According to our DFT code (r2SCAN), GaSb–AlSb alloy (14% AlSb) doped with Zn to 10^19.3 cm⁻³, grown at 600 °C, anion share 0.9 and a hydrogen partial pressure of 10^−1 bar, with a post-growth anneal at 400 °C (remark: in holes, at the solubility limit) has a base-10 logarithm of the doping limit per cm³ of 20.73.

At the VASP (PBEsol with hybrid band edges) level, MoSe₂ (dopant: Ti, doping density: 10^15.8/cm³, growth: 1100 °C at anion share 0.7) (remark: in holes, at the solubility limit) shows a base-10 logarithm of the doping limit per cm³ of 17.52.

According to our DFT code (r2SCAN), GaSb–GaAs alloy (45% GaAs) doped with Zn to 10^20 cm⁻³, grown at 700 °C, anion share 0.5 and a hydrogen partial pressure of 10^−1 bar, with a post-growth anneal at 450 °C (remark: in holes, at the solubility limit) has a base-10 logarithm of the doping limit per cm³ of 20.66.

According to HSE (33% exact exchange) defect energies in mass action, GaSb grown in a hydrogen ambient (10^−1 bar, 700 °C, anion share 0.8) with Zn at a doping level of 10^20.37 cm⁻³ and given a post-growth anneal at 400 °C (remark: in holes, at the solubility limit) has a base-10 logarithm of the doping limit per cm³ of 20.53.

According to our DFT code (r2SCAN), GaAs (dopant: Zn, doping density: 10^20.7/cm³, growth: 1000 °C at anion share 0.68) (remark: in holes, at the solubility limit) has a base-10 logarithm of the doping limit per cm³ of 20.82.

At the DFT code (r2SCAN) level, gallium-doped Ge–50% Si alloy grown at 820 °C with a dopant concentration of 10^19.5 cm⁻³ (remark: in holes, at the solubility limit) shows a base-10 logarithm of the doping limit per cm³ of 20.62.

At the DFT code (r2SCAN) level, CdTe (dopant: P, doping density: 10^17.2/cm³, growth: 1000 °C at anion share 0.2) (remark: in holes, at the solubility limit) shows a base-10 logarithm of the doping limit per cm³ of 19.91.

According to VASP (PBEsol with hybrid band edges), BP, doped with 10^20.35 cm⁻³ Be, grown at 1100 °C with anion share 0.5 (remark: in holes, at the solubility limit) has a base-10 logarithm of the doping limit per cm³ of 18.64.

At the VASP (PBEsol) level, Si with 5% Ge, doped with 10^15.4 cm⁻³ In, grown at 700 °C (remark: in holes, at the solubility limit) shows a base-10 logarithm of the doping limit per cm³ of 16.31.

According to our DFT code (r2SCAN), a crystal of germanium grown at 900 °C with aluminum impurities at a density of 10^20.22 cm⁻³ (remark: in holes, at the solubility limit) has a base-10 logarithm of the doping limit per cm³ of 20.84.

At the VASP (PBEsol with hybrid band edges) level, AlSb with 40% AlAs, doped with 10^19.9 cm⁻³ Be, grown at 900 °C with anion share 0.7 (remark: in holes, at the solubility limit) shows a base-10 logarithm of the doping limit per cm³ of 19.36.

At the DFT code (r2SCAN) level, BP grown in a hydrogen ambient (10^−1 bar, 1100 °C, anion share 1) with Si at a doping level of 10^18.54 cm⁻³ and given a post-growth anneal at 700 °C (remark: in holes, at the solubility limit) shows a base-10 logarithm of the doping limit per cm³ of 0.1630.

According to HSE (33% exact exchange) defect energies in mass action, SnS grown in a hydrogen ambient (10^−4 bar, 380 °C, anion share 1) with Na at a doping level of 10^19.4 cm⁻³ and given a post-growth anneal at 350 °C (remark: hydrogen from H2 or its compound with the anion, whichever gives it the lower chemical potential; in holes, at the solubility limit) has a base-10 logarithm of the doping limit per cm³ of 19.37.

At the VASP (PBEsol with hybrid band edges) level, aluminum-doped 4H-SiC with a doping concentration of 10^18.9 cm⁻³, grown at 2200 °C and anion share 0.8 (remark: in holes, at the solubility limit) shows a base-10 logarithm of the doping limit per cm³ of 17.88.

According to VASP (PBEsol), a crystal of germanium grown at 800 °C with gallium impurities at a density of 10^20.1 cm⁻³ (remark: in holes, at the solubility limit) has a base-10 logarithm of the doping limit per cm³ of 20.90.

According to our DFT code (r2SCAN), Cu₂O (dopant: Mg, doping density: 10^18/cm³, growth: 700 °C at anion share 1) (remark: in holes, at the solubility limit) has a base-10 logarithm of the doping limit per cm³ of 19.39.

According to VASP (PBEsol with hybrid band edges), GaSb (dopant: Cd, doping density: 10^18.5/cm³, growth: 520 °C at anion share 0.5) (remark: in holes, at the solubility limit) has a base-10 logarithm of the doping limit per cm³ of 19.47.

At the VASP (PBEsol with hybrid band edges) level, SnSe (dopant: Na, doping density: 10^16.3/cm³, growth: 400 °C at anion share 1) (remark: in holes, at the solubility limit) shows a base-10 logarithm of the doping limit per cm³ of 19.78.

According to VASP (PBEsol with hybrid band edges), InAs–GaAs alloy (47% GaAs) doped with Zn to 10^19.3 cm⁻³, grown at 800 °C, anion share 0.9 and a hydrogen partial pressure of 10^−1 bar, with a post-growth anneal at 400 °C (remark: in holes, at the solubility limit) has a base-10 logarithm of the doping limit per cm³ of 19.85.

At the VASP (PBEsol with hybrid band edges) level, GaSb grown in a hydrogen ambient (10^−0.5 bar, 550 °C, anion share 0.65) with Be at a doping level of 10^19.75 cm⁻³ and given a post-growth anneal at 550 °C (remark: in holes, at the solubility limit) shows a base-10 logarithm of the doping limit per cm³ of 19.73.

At the VASP (PBEsol) level, Si–5% Ge alloy with boron doping of 10^18.1 cm⁻³, grown at 650 °C under a hydrogen partial pressure of 10^−1 bar and post-annealed at 300 °C (remark: in holes, at the solubility limit) shows a base-10 logarithm of the doping limit per cm³ of 18.95.

According to our DFT code (r2SCAN), GaAs–AlAs alloy (35% AlAs) doped with Zn to 10^16.4 cm⁻³, grown at 675 °C, anion share 0.6 and a hydrogen partial pressure of 10^−1 bar, with a post-growth anneal at 400 °C (remark: in holes, at the solubility limit) has a base-10 logarithm of the doping limit per cm³ of 20.22.

At the DFT code (r2SCAN) level, GaP grown in a hydrogen ambient (10^−1 bar, 1000 °C, anion share 0.5) with Be at a doping level of 10^19.3 cm⁻³ and given a post-growth anneal at 475 °C (remark: in holes, at the solubility limit) shows a base-10 logarithm of the doping limit per cm³ of 20.29.

At the DFT code (r2SCAN) level, SnS–SnSe alloy (50% SnSe) doped with Na to 10^17 cm⁻³ and grown at 450 °C at anion share 1 (remark: in holes, at the solubility limit) shows a base-10 logarithm of the doping limit per cm³ of 20.35.